First-principles data

Nb2C(100) (Pnma)/CuPN2(110) (I-42d) contact by r2SCAN+rVV10 with HSE06 band edges (remark: this method failed a lab check: a barrier's change between two metals on one substrate) → φBn 2.15 eV, φBp 1.14 eV
NiSi2(110) (Fm-3m)/BP(110) (F-43m) contact by r2SCAN+rVV10 with HSE06 band edges (remark: this method failed a lab check: a barrier's change between two metals on one substrate) → φBn 1.21 eV, φBp 0.74 eV